Calculated properties

| formula | case | method | remark | quadrupole coupling C_Q of ⁶⁷Zn [MHz] | field-gradient asymmetry η |
|---|---|---|---|---|---|
| amorphous GaZnO_x (Ga/Zn = 1/5) | Zn atom (bonded to 4 O; 2.96 Å from the defect) at an O vacancy holding one H (charge -1; as H on metal; the missing O was bonded to 4 Zn; nearest metals Zn at 1.6 Å, Zn at 1.7 Å, Zn at 1.7 Å, Zn at 2.2 Å and Zn at 3.5 Å) | DFT-r2SCAN | such values missed their lab check; a learned potential made the glass; metals trap two of the electrons, and in HSE06 such forms are almost never as stable as charge +1 | 32.0 | 0.25 |